First-principles data

Task: estimate the DFT (r2SCAN) result for SnZr2N (space group P63/mmc, No. 194).
Answer: shear modulus 78 GPa and Young's modulus of elasticity 199 GPa